Simulation summary

With r2SCAN+rVV10, we obtain for the reaction N-SiH2Cl* + NH2 → N-SiHCl* + NH3 (hydrogen abstraction by a radical; following N-H* + SiH2Cl2 → N-SiH2Cl* + HCl; the grafted Si is bonded to one NH of the surface) on NH$_2$/NH-terminated β-Si$_3$N$_4$(0001) (6.0 and 6.0 nm⁻², respectively) (cell area 1.50 nm²) a TS bond length of the new N-H bond of 1.60 angstrom, a saddle-point distance R(Si···H) of the bond broken in the reaction of 1.56 angstrom and a lower bound on the magnitude of the TS imaginary frequency of 382 cm-1.
With r2SCAN+rVV10, we obtain for the reaction O-GaMe2* + NH2 → O-GaMe(CH2)* + NH3 (hydrogen abstraction by a radical; following O-H* + GaMe3 → O-GaMe2* + CH4; the grafted Ga is bonded to one O and one OH of the surface) on (101)-oriented alpha-cristobalite SiO$_2$ with a silanol number of 4.9 OH/nm2 (all single silanols) (cell area 1.63 nm²) a TS bond length of the new N-H bond of 1.32 angstrom, a saddle-point distance R(C···H) of the bond broken in the reaction of 1.28 angstrom and a lower bound on the magnitude of the TS imaginary frequency of 1338 cm-1.
Calculations on the reaction aniline → NHPh* + H* (by N-H scission) on bare (0001) face of cobalt (surface cell area 0.84 nm²) with r2SCAN+rVV10 yield a N–H separation at the saddle point for the bond that breaks of 1.51 angstrom, a TS imaginary frequency (lower bound) of 1163 cm-1 and a zero-point correction to the TS energy referenced to the separated reactants of -0.26 eV.
With r2SCAN+rVV10, we obtain for the etch step *NH + HF(g) → F (on 1 Ga) + *NH-H (HF splitting its H-F bond) on GaN(10$\bar{1}$0) with each surface Ga terminated by one F and each surface N by one H (cell area 0.99 nm²) a N-H distance at the transition state (a bond that the reaction forms) of 1.24 Å, a fluorine–hydrogen separation in the transition state for the bond that breaks of 1.16 angstrom and a lower bound on the magnitude of the TS imaginary frequency of 479 cm-1.
Calculations on the reaction NH2* + H* → NH3(g) (recombinative desorption) at two neighbouring top atoms (Ga-NH2 and Ga-H) on H/GaN(0001) (adsorbed H outside the reacting site, 1 Si atom in the nearest like top-layer site not bonded to it) (θ_H = 0.75 ML, cell area 1.05 nm²) with r2SCAN+rVV10 (remark: the surface rearranged as it relaxed) yield a d(N–H) at the TS (bond formed) of 1.42 angstrom, a transition-state interatomic distance of the Ga–H bond broken in the reaction of 1.81 angstrom, a transition-state interatomic distance of the Ga–N bond broken in the reaction of 1.93 angstrom and a lower bound on ν$_{imag}$ at the transition state of 1203 cm-1.